First-principles data

B2 CoFe (Pm-3m, cubic), ε_[001] = +0.8%, uniaxial by HSE12s -> density of states within about 0.2 eV of the Fermi energy 0.117 states/eV per atom, spin polarization near the Fermi level 97.84 %, maximum local spin moment 3.451 Bohr magnetons [expt.: unstrained CoFe (CuZn type, Pm-3m): ordered moment = 3 μB (for Fe, ordered state)]
trigonal Hf3SSe2Te3 (P3m1, trigonal), -1.6% isotropic strain within the (0001) plane by DFT (LDA) -> density of states within about 0.2 eV of the Fermi energy 0.254 states/eV per atom